{"compound": "BaBOF3", "space_group": "P21/c", "system": "Se substituting for F (site 2 of 3), 1 in 24", "method": "DFT-HSE06", "lattice parameter a [angstrom]": 4.842, "b [angstrom]": 16.08, "lattice constant c [angstrom]": 4.397, "avg. dopant–NN distance (14 neighbors) [angstrom]": 3.294, "volumetric strain based on volume per atom [%]": 6.289}
{"compound": "Y3Rh9Sn3Si2", "space_group": "P-62m", "method": "DFT-r2SCAN", "lattice parameter a [angstrom]": 9.751, "lattice constant c [angstrom]": 3.488}
{"compound": "orthorhombic ordered In0.5Al0.5As0.75Sb0.25", "space_group": "#25", "system": "Se on the As site (site 3 of 3), 1 in 12", "method": "DFT-r2SCAN", "lattice parameter a [angstrom]": 4.240, "b [angstrom]": 4.285, "lattice constant c [angstrom]": 12.04, "avg. dopant–NN distance (4 neighbors) [angstrom]": 2.672, "volumetric strain based on volume per atom [%]": 1.043}
{"compound": "Na3Tl2Br5", "space_group": "C2/m", "method": "DFT-r2SCAN", "lattice parameter a [angstrom]": 15.68, "b [angstrom]": 4.368, "lattice constant c [angstrom]": 11.21}
{"compound": "trigonal ordered Hf0.75Zr0.25S0.25Se1.75", "space_group": "#156", "system": "Sb on the Se site (site 7 of 7), 1 in 21", "method": "r²SCAN+D3(BJ)", "lattice parameter a [angstrom]": 3.743, "lattice constant c [angstrom]": 24.58, "avg. dopant–NN distance (3 neighbors) [angstrom]": 2.883, "volumetric strain based on volume per atom [%]": -0.256}
{"compound": "hexagonal IrCo5", "space_group": "#189", "method": "DFT-PBEsol", "lattice parameter a [angstrom]": 4.346, "lattice constant c [angstrom]": 4.057, "crystal density [g/cc]": 12.18, "mean nearest-neighbour distance [angstrom]": 2.485, "minimum distance between any two atoms [angstrom]": 2.479}
{"compound": "α-germanium monoselenide", "system": "Br on the Se site, 1 in 16", "method": "r²SCAN+rVV10", "lattice parameter a [angstrom]": 11.16, "b [angstrom]": 3.803, "lattice constant c [angstrom]": 4.421, "avg. dopant–NN distance (3 neighbors) [angstrom]": 2.907, "volumetric strain based on volume per atom [%]": -1.407}
{"compound": "tetragonal Sc4AsSe3", "space_group": "#139", "system": "Sb on the As site, 1 in 4", "method": "DFT-r2SCAN", "lattice parameter a [angstrom]": 5.494, "lattice constant c [angstrom]": 11.04, "avg. dopant–NN distance (6 neighbors) [angstrom]": 2.845, "volumetric strain based on volume per atom [%]": 1.523}
{"compound": "rhombohedral ordered Mg1.5Zn0.5SiO4", "space_group": "#166", "system": "N on the O site (3-fold site), 1 in 16", "method": "DFT-r2SCAN", "lattice parameter a [angstrom]": 5.762, "lattice constant c [angstrom]": 13.87, "d_avg (doped site to nearest atom) [angstrom]": 1.726, "volumetric strain based on volume per atom [%]": 0.772}
{"compound": "hexagonal Mg6ZnAl", "space_group": "#187", "system": "Sn on the Al site, 1 in 6", "method": "DFT-r2SCAN", "lattice parameter a [angstrom]": 6.165, "lattice constant c [angstrom]": 4.931, "avg. dopant–NN distance (12 neighbors) [angstrom]": 3.100, "volumetric strain based on volume per atom [%]": 0.795}
{"compound": "L12 CrPt3", "space_group": "#221", "system": "Au on the Cr site, 1 in 8", "method": "DFT-PBEsol", "lattice parameter a [angstrom]": 3.873, "avg. dopant–NN distance (12 neighbors) [angstrom]": 2.798, "volumetric strain based on volume per atom [%]": 0.856}
{"compound": "rhombohedral Sc7CoBr12", "space_group": "#148", "system": "Hf on the Sc site (next to 5 Br and 1 Co), 14.3% Hf", "method": "DFT-r2SCAN", "lattice parameter a [angstrom]": 13.95, "lattice constant c [angstrom]": 9.512, "avg. dopant–NN distance (6 neighbors) [angstrom]": 2.733, "volumetric strain based on volume per atom [%]": -1.110}
{"compound": "NbSnS3Se", "space_group": "Pm", "method": "r²SCAN+rVV10", "lattice parameter a [angstrom]": 5.891, "b [angstrom]": 3.594, "lattice constant c [angstrom]": 6.523, "crystal density [g/cc]": 4.650, "mean nearest-neighbour distance [angstrom]": 2.486, "⟨dNN⟩ for S [angstrom]": 2.449}
{"compound": "tetragonal RuCo2CuAl4", "space_group": "#123", "method": "DFT-r2SCAN", "lattice parameter a [angstrom]": 4.111, "lattice constant c [angstrom]": 5.775}
{"compound": "tetragonal MgRh2Pt", "space_group": "#123", "system": "Cd on the Mg site, 1 in 8", "method": "DFT-r2SCAN", "lattice parameter a [angstrom]": 3.880, "lattice constant c [angstrom]": 3.884, "avg. dopant–NN distance (12 neighbors) [angstrom]": 2.773, "volumetric strain based on volume per atom [%]": 0.715}
{"compound": "rhombohedral ordered Ga0.8Al0.2As0.2Sb0.8", "space_group": "#160", "system": "In on the Al site, 1 in 4", "method": "DFT-r2SCAN", "lattice parameter a [angstrom]": 4.296, "lattice constant c [angstrom]": 52.62, "avg. dopant–NN distance (4 neighbors) [angstrom]": 2.766, "volumetric strain based on volume per atom [%]": 0.946}